Computed values

| crystal | system | functional | highest harmonic wavenumber [cm-1] |
|---|---|---|---|
| [La(NH2OH)(OH)(H2O)6]²⁺ in aqueous solution | square antiprismatic, singlet, ligand bound by 1 amine N, protonated at O on N; ligand, in any protonation state: hydroxylamine | B3LYP-D4/C-PCM with no outer waters | 3839 |